Crystal, Space group, System, Method, Remark, Result
gaseous FeF2(CO)4, -, name: tetracarbonyldifluoroiron, binary-encounter-Bethe (BEB) theory on G0W0 levels//ωB97X-D3(BJ), not checked against measurements; a ground state's spin is unsure, total ionization cross section at an incident electron energy of 70 eV 17.1 Å²; total ionization cross section at an incident electron energy of 100 eV 18.0 Å²; total ionization cross section at an incident electron energy of 200 eV 16.1 Å²; total ionization cross section at an incident electron energy of 500 eV 10.5 Å²; total ionization cross section at an incident electron energy of 1000 eV 6.69 Å²
free-standing wurtzite (P6_3mc) AlN(0001) slab with 7 cation layers, -, "2×2 cell (33 Å²), OH⁻ on the +P face and H⁺ on the −P face, 3 each, 1 In-for-Al substitution(s) in the middle layers", r²SCAN+rVV10, not checked against measurements, solution energy (taking up wurtzite InN and giving off wurtzite AlN) 0.764 eV per In
homogeneous gas-phase silylation step NbI5 + SiH2Cl2 → Nb(SiHCl2)I4 + HI, -, -, ωB97M-V//ωB97X-D3(BJ), -, Eckart tunneling coefficient of the highest-lying transition state at 100 °C 1; Eckart tunneling coefficient of the highest-lying transition state at 200 °C 1; Eckart tunneling coefficient of the highest-lying transition state at 300 °C 1; Eckart tunneling coefficient of the highest-lying transition state at 400 °C 1
Ge(110) with a monolayer of H (one on each outermost Ge atom), -, "etch step (*Ge)(*GeH)GeF2 → the surface without it + GeF2(g) (GeF2 leaving; once the site has reacted with 1 HF), cell area 1.36 nm²", rev-vdW-DF2//r²SCAN+rVV10, r2SCAN+rVV10 missed its lab check on desorption, reaction energy for infinitely separated products 0.74 eV; E_des of the gaseous product 0.31 eV
second intermediate in the aqueous cleavage of the Si-Sb bond of SiH2(OH)-SbH2 (a cluster model of antimony-doped silicon) by HF2⁻ with NH4⁺, -, "3 further explicit waters, etchant at 1 mol/L, its parts already together, associative path; at this point: with the bond broken and a new group on the center", ωB97M-V/SMD//B3LYP-D4, -, WBI of the Si–Sb bond to the leaving group 0.06; net atomic charge of the silicon centre from intrinsic atomic orbitals 1.43 e; IAO-derived partial atomic charge on the Sb being displaced -0.59 e; Wiberg bond index (WBI) for the new Si-F bond 0.61
Si2Cl6 adsorbed on Si-terminated C54-TiSi2(111) precovered with 3.7 N(CH3)2 per nm², -, 1.36 nm² cell, rev-vdW-DF2, -, adsorbate net charge from Bader charge analysis -0.03 e; change in surface work function after adsorption 0.07 eV; highest-frequency harmonic mode of the adsorbate 591 1/cm
HfB2, P6/mmm, "added Fe atom, having taken the site of one B, which it pushed off", DFT-r2SCAN, -, magnetic moment on the Fe atom 0.89 Bohr magnetons; trace of the relaxation volume tensor 22.3 Å^3; d_min(Fe-B) 1.91 Å
Al3Sc (scandium trialuminide), "Pm-3m, cubic", "isolated [100] nanowire with a diameter of 2.53 nm, made, 120-atom Al90Sc30 repeat unit", PBEsol on rescaled r²SCAN geometries, -, Fermi-level DOS per atom 0.353 states/(eV atom)